Calculated properties

## SbSiTe4 in P3
r²SCAN+rVV10 results
ΔHf: -0.09 eV/atom

## Li₂Nb₃O₃ in No. 166
r2SCAN meta-GGA results
ΔHf: -1.85 eV/atom

## PtInS₄ in No. 11
r²SCAN+rVV10 results
ΔHf: -0.52 eV/atom

## Ti₃V₂O₈ in No. 134
r²SCAN+U results
ΔHf: -2.87 eV/atom

## Y4RhPt6Ge6 in Im-3m
r2SCAN meta-GGA results
ΔHf: -1.02 eV/atom

## RuSbO4 in I41md
r2SCAN meta-GGA results
ΔHf: -1.35 eV/atom

## ScZrS2 in R-3m
r²SCAN+rVV10 results
ΔHf: -1.88 eV/atom

## MgIrAs₂Se₆ in No. 4
r²SCAN+rVV10 results
ΔHf: -0.44 eV/atom

## FeTaO4 in P2/c
r²SCAN+U+rVV10 results
ΔHf: -2.54 eV/atom

## LiCa₄Ni₃N₄ in No. 49
GGA-PBEsol results
ΔHf: -0.71 eV/atom

## Y₂TiO₃(O₂)₂ in No. 19
r²SCAN+rVV10 results
ΔHf: -2.86 eV/atom

## Cr2Se3 in P-31c
r2SCAN meta-GGA results
ΔHf: -0.84 eV/atom
expt.: Cr2Se3 (γ): formation enthalpy = -246.7 kJ/mol (298.15 K, from Gibbs energy at 453 K and calorimetric entropies, electrochemical cell)

## Cu₃FeGaRh₃O₉ in No. 156
r²SCAN+U+rVV10 results
ΔHf: -1.14 eV/atom

## HfRu₂Se₆ in No. 193
r²SCAN+rVV10 results
ΔHf: -0.69 eV/atom

## SrCoSc₂S₆ in No. 62
r2SCAN meta-GGA results
ΔHf: -1.56 eV/atom

## YCrNbO₇ in No. 14
r²SCAN+rVV10 results
ΔHf: -2.78 eV/atom

## Bi2GeS5 in Pbca
r²SCAN+rVV10 results
ΔHf: -0.39 eV/atom

## ZnSbCl₇ in No. 2
r²SCAN+rVV10 results
ΔHf: -1.07 eV/atom

## NiHf₂O₆ in No. 136
r²SCAN+U results
ΔHf: -2.67 eV/atom

## Mo₄Te₃ in No. 12
r²SCAN+rVV10 results
ΔHf: -0.14 eV/atom

## ZnFeAl2Te6 in P2
r²SCAN+rVV10 results
ΔHf: -0.37 eV/atom

## CaBe(CO₃)₂ in No. 113
r2SCAN meta-GGA results
ΔHf: -2.16 eV/atom

## Ti3BeO in Cmcm
r2SCAN meta-GGA results
ΔHf: -1.29 eV/atom

## NiSO₃·5H₂O in No. 1
r²SCAN+rVV10 results
ΔHf: -1.11 eV/atom